{"compound": "reaction of SiHCl2NH2 with NH3 to form SiCl2(NH2)2 and H2 in the gas phase", "method": "ωB97X-D3(BJ)", "first reactant's reacting Si–H bond length [angstrom]": 1.47, "BO_Mayer(Si–H) of the reacting bond in reactant 1": 0.96, "Hirshfeld charge of Si in the first reactant [e]": 0.39, "reacting H-N bond distance in reactant 2 [angstrom]": 1.01, "MBO of the reacting H–N bond in reactant 2": 1.00}
{"compound": "second intermediate in the aqueous cleavage of the Si-H bond of SiH(OH)2-H by OH⁻", "system": "3 further explicit waters, etchant at 1 mol/L, associative path; at this point: with the bond broken and a new group on the center", "method": "B3LYP-D4/C-PCM", "d(Si–H) for the bond to the leaving group [angstrom]": 4.268}
{"compound": "the third transition state in the aqueous oxidation of the Si-H bond of SiF3-H by peracetic acid with HF", "system": "3 further explicit waters, etchant at 1 mol/L, its parts already together, multistep oxidation; at this point: H-O forms, Si-H breaks and O-O breaks", "method": "B3LYP-D4/C-PCM", "d(Si–H) for the bond to the leaving group [angstrom]": 1.540, "imaginary frequency magnitude [cm⁻¹]": 545}
{"compound": "the second transition state in the aqueous cleavage of the Si-H bond of SiH2(CH3)-H (a cluster model of hydrogen-rich SiC or SiCO) by OH⁻", "system": "3 further explicit waters, etchant at 1 mol/L, associative path; at this point: Si-H breaks", "method": "B3LYP-D4/C-PCM", "d(Si–H) for the bond to the leaving group [angstrom]": 2.523, "imaginary frequency magnitude [cm⁻¹]": 163}